Calculated properties

[r2SCAN + transition-state theory] interstitial H in amorphous In-Ga-Zn oxide (In:Ga:Zn = 4:2:3), 168-atom sample no. 1 (remark: a learned potential made the glass; not checked against measurements): D_H/D_D at 100 °C = 2.6, D_H/D_D at 200 °C = 1.9, D_H/D_D at 300 °C = 1.6, D_H/D_D at 400 °C = 1.5
[ωB97M-V/SMD//B3LYP-D4] third intermediate in the aqueous cleavage of the Si-O bond of SiF3-OSi(OH)F2 (a cluster model of SiO2) by F⁻, 3 further explicit waters, etchant at 1 mol/L, associative path; at this point: adduct: Si-O Wiberg bond order (bond to the leaving group) = 0.20, IAO-derived charge of the silicon center = 2.00 e, IAO charge on the leaving O = -0.89 e
[r2SCAN+rVV10] clean ruthenium (0001) surface, reaction Ru(chd)(CO)3 → Ru(chd)(CO)2* + CO* (Ru(chd)(CO)3 = tricarbonyl(1,3-cyclohexadiene)ruthenium) at a full inhibitor layer of butanal (bound by butanal → C4H7O* + ½ H2; 3.8 per nm²), less one molecule per cell,, 1.57 nm² cell (remark: the inhibitors move aside, over an unknown barrier): Bader partial charge on the reacting C atom in the transition-state structure = 0.59 e
[HSE06 (partly with r2SCAN force constants) + T-matrix and Boltzmann transport] wurtzite ZnO [P63mc], Y_Zn, charge +1, no free-carrier scattering, 1e20 defects/cm³, 300 K, relaxation-time approximation (remark: the same calculation in r2SCAN missed its lab check on dopants that give free carriers; the defect's scattering is probably a little low): upper cutoff frequency for 50% of the cumulative phonon thermal conductivity = 2.2 THz, phonon mean free path at 50% cumulative thermal conductivity = 87 nm
[optB88-vdW//rev-vdW-DF2] Rh(CH2CHCH2)3(ads) on CH2CHCH2-precovered Rh(111) with a CH2CHCH2 areal density of 3.2 × 10^14 cm⁻², 1.57 nm² cell (remark: the same calculation in rev-vdW-DF2 missed its lab check on clean surfaces; it may split as it lands; it binds differently on the clean surface): change in adsorbate binding energy from the clean surface (positive = weakened, negative = strengthened) = 0.72 eV
[HSE06 ΔSCF on r2SCAN geometries] diamond cubic Si [Fd-3m], (Se_Si–S_Si) defect complex, charge 0, atom: S with 3 Si at 2.30 Å, part of the defect (remark: such values missed their lab check, which had only other elements; one k-point can split like atoms by about 0.3 eV; less sure, as charge may have moved towards the hole): S 2p binding energy minus that of sulfur substituting for silicon in charge state 0 = -0.55 eV
[PBEsol on rescaled r2SCAN geometries] cubic Mo [Im-3m], unsupported (111) film with a thickness of 0.91 nm, made, 10 atomic layers, 300 K, current along [1-21] (remark: not checked against measurements): ballistic electrical conductance per unit width with a rigid -0.2 eV shift of the Fermi level = 8.53 G₀/nm, ballistic electrical conductance per unit width with a rigid -0.1 eV shift of the Fermi level = 7.76 G₀/nm, ballistic electrical conductance per unit width with a rigid +0.1 eV shift of the Fermi level = 7.25 G₀/nm, ballistic electrical conductance per unit width with a rigid +0.2 eV shift of the Fermi level = 6.18 G₀/nm
[ωB97M-V//ωB97X-D3(BJ)] the gas-phase dissociation AsPhCl2⁺ → AsCl2 + Ph⁺ (remark: not checked against measurements): dissociation energy D_0 = 2.11 eV
[ωB97X-D3(BJ)] gas-phase abstraction Ru(C6H6)(chd) + H → Ru(cyclo[CH2CHCHCHCHCH])(C6H6) + H2, chd: 1,3-cyclohexadiene: distance between the C and H atoms of the reacting bond in the first reactant = 1.10 Å, MBO(C–H) for the reacting bond in the first reactant = 0.94, Hirshfeld charge of Ru in the first reactant = 0.32 e, Hirshfeld atomic charge of the carbon at the reaction centre in the first reactant = -0.08 e
[LAK on r2SCAN geometries] a-In-Ga-O (cation ratio In:Ga = 3:1), O atom (bonded to 1 In and 2 Ga at 1.81 to 2.14 Å), defect-free, quenched sample 3 (remark: such values missed their lab check; a learned potential made the glass): NQCC C_Q for ¹⁷O = 3.77 MHz
[transition-state theory on optB88-vdW//r2SCAN+rVV10] amorphous Si3N4, surface groups: 4.3 NH2/nm² + 4.3 NH/nm², reaction N-H* + HfCl4 → N-HfCl3* + HCl at a full inhibitor layer of benzoic acid (bound by PhCOOH + NH2* → C7H5O2* + NH3; 4.3 per nm²), 1.16 nm² cell, gas at 10 Pa (remark: not checked against measurements; from a constrained structure, not a true saddle; its edge-sharing tetrahedra may be unusually reactive; one patch of a glass that a learned potential made; the slab has a lower form; with estimated vibrations): log10 k_fwd (k_fwd in s⁻¹, adsorbed reactant) at 250 °C = -20.2
[optB88-vdW//r2SCAN+rVV10] amorphous SiO2 with 4.1 OH/nm², reaction O-[C4H12NSi]* + HfI4 → O-HfI3* + [C4H12NSi]I at a full inhibitor layer of bis(dimethylamino)dimethylsilane (bound by SiMe2(NMe2)2 + H* → SiC4H12N* + C2H7N; 2.1 per nm²), less one molecule per cell,, 1.45 nm² cell (remark: not checked against measurements; one patch of a glass that a learned potential made; the reference layer relaxed to a lower form; the slab has a lower form): E_TS relative to the separated reactants = 0.73 eV, activation energy E_a referenced to the adsorbed state = 1.53 eV, energy of the adsorbed products relative to the separated reactants = -0.45 eV, ΔE, separated reactants → separated products = 0.40 eV
[PBE0-D3(BJ)] gaseous SiH3Ph: magnitude of the dipole moment = 0.96 D, ε_HOMO = -7.42 eV, theoretical energy difference between the LUMO and the HOMO = 6.66 eV, vibrational zero-point energy = 303.2 kJ/mol, standard absolute molar entropy, 298 K = 336 J/(mol K), harmonic frequency of the strongest IR band = 923 cm⁻¹
[ωB97M-V//ωB97X-D3(BJ)] gas-phase dissociation HfCl3(OEt) → HfCl3 + OEt (remark: not checked against measurements; a structure keeps a stray imaginary mode): bond dissociation energy at 0 K = 5.34 eV
[r2SCAN with spin–orbit coupling + Boltzmann transport with a constant relaxation time] orthorhombic Ta3S2 [Aem2], r2SCAN structure, axes c < a < b (remark: the same calculation in r2SCAN missed its lab check on Hall coefficients for a constant mean free path; its Fermi surface is small, so slight doping could change this greatly; so anisotropic that a polycrystal's value can lie far from the mean): ordinary Hall coefficient for B ∥ a and ω_cτ ≪ 1 at 295 K (R_H < 0 for electrons) = 72.9 ×10⁻¹⁰ m³/C, weak-field ordinary Hall coefficient at 295 K with the magnetic field along the b axis = 180 ×10⁻¹⁰ m³/C, R_H (ordinary, B → 0, B ∥ c, T = 295 K, negative if electron-like) = -176 ×10⁻¹⁰ m³/C, orientationally averaged weak-field ordinary Hall coefficient at 295 K = 25.7 ×10⁻¹⁰ m³/C
[a collision-limit estimate on PBE0-D3(BJ)] the gas-phase reaction GeCl3(OSiH3) → GeCl2(OSiH3) + Cl (remark: not checked against measurements): common logarithm of an upper bound on the high-pressure-limit rate constant in s⁻¹ at 200 °C = -24.2, common logarithm of an upper bound on the high-pressure-limit rate constant in s⁻¹ at 300 °C = -17.1, common logarithm of an upper bound on the high-pressure-limit rate constant in s⁻¹ at 400 °C = -12.1